crystal & symmetry & system & method & remark & mean rate of pure mass-difference scattering of phonons by defects at 1 THz [ns⁻¹] \\
\hline
beta-gallium oxide & C2/m, no. 12 & barium substituting for gallium (Ba$_\text{Ga}$), tetrahedral Ga site, charge -1, no free-carrier scattering, 1e20 defects/cm³ & PBEsol (partly with r²SCAN force constants) + T-matrix and Boltzmann transport & the same calculation in r2SCAN missed its lab check on dopants that give free carriers; the longest shear waves are probably too slow & 0.096 \\